Compound & System & Theory & Greatest force pulling the Mo back [eV/Å] & Rise of the Mo at the greatest force [Å] & Angle of its flight from the normal (as the Mo comes clear) [degrees] & Kinetic energy of its lateral motion (as the Mo comes clear) [eV] & Kinetic energy of the slab (as the Mo comes clear) [eV] & Largest displacement in the slab (as the Mo comes clear) [Å] \\
\hline
initially clean Mo(100) with 5.1 N atoms added per nm² & recoil ejection of Mo from the surface, Mo kicked along the outward surface normal with 7.589 eV, bonded by 9 Mo-Mo and 2 Mo-N bonds, 0.44 Å beneath the topmost atom, 0.79 nm² supercell, T = 0 K, single trajectory & r2SCAN molecular dynamics & 4.02 & 0.47 & 51 & 0.18 & 0.29 & 0.33 \\